First-principles data

Ba3Sr2CaTe6 in C2/m
functional: r²SCAN+rVV10 and r²SCAN
hole Frohlich coupling: 1.68
hole polaron binding: 34 meV
hole polaron mass: 0.67 m_e
mean longitudinal polar phonon: 20 meV

RbVO3 in Pbcm, holes
functional: r²SCAN with spin–orbit coupling
remark: The holes are so heavy that they may hop rather than move in bands, which the calculation assumes
Seebeck coefficient at 900 K (doping 1e+18 per cm³): 877 μV/K
Seebeck coefficient at 900 K (doping 1e+19 per cm³): 679 μV/K
Seebeck coefficient at 900 K (doping 1e+20 per cm³): 480 μV/K
Seebeck coefficient at 900 K (doping 1e+21 per cm³): 281 μV/K